{"compound": "a-InGaZnO4 (low density, 5.53 g/cc)", "system": "Zn atom (neighbours O at 1.85, 1.85 and 2.11 Å; H at 1.82 Å; nearest metal Zn at 2.92 Å; 1.82 Å from the defect) at interstitial H (charge 0; as H on metal; nearest metals Zn at 1.8 Å, Zn at 1.8 Å, Zn at 2.8 Å, Ga at 3.1 Å and Ga at 3.1 Å)", "method": "DFT (r2SCAN)", "remark": "a learned potential made the glass; the structure isn't a minimum in HSE06; this form is never the stable one in HSE06", "net s spin on the atom (in its PAW sphere) [electrons]": -0.006, "net p spin on the atom (in its PAW sphere) [electrons]": 0.022, "net d spin on the atom (in its PAW sphere) [electrons]": 0.049}